First-principles data

| formula | space group | theory | maximum phonon frequency [cm^-1] | highest zone-center longitudinal optical phonon frequency [cm^-1] | average phonon wavenumber [cm^-1] | Debye temperature Θ_D based on the mean phonon frequency ⟨ω⟩ [K] | largest frequency gap in the phonon band structure [cm^-1] | zero-point vibrational energy (ZPVE) [meV atom⁻¹] |
|---|---|---|---|---|---|---|---|---|
| LiCrCl4 | Imma | r2SCAN+U | 398 | 398 | 211 | 406 | 0 | 39.3 |
| FeNaGe2O6 pyroxene | - | r2SCAN+U | 933 | 933 | 382 | 734 | 147 | 71.1 |
| cristobalite-type BAsO4 | - | r2SCAN | 1112 | 1112 | 559 | 1072 | 157 | 103.9 |
| NiBiLaBaO6 | P1, no. 1 | r2SCAN+U | 617 | 603 | 276 | 530 | 17 | 51.4 |